formula & system & functional & remark & length of the new Si-H bond in the product [Å] \\
\hline
(0001)-oriented 4H-SiC in which every outermost silicon atom carries one hydrogen atom & etch step (*C)2SiH2 + H(g) → (*C)SiH3 + *C• (H• breaking the Si-C back bond, from the Si side; once the site has reacted with 1 H2), 0.98 nm² surface cell & r2SCAN+rVV10 & on the hexagonally stacked one of this polytype's two terraces & 1.47 \\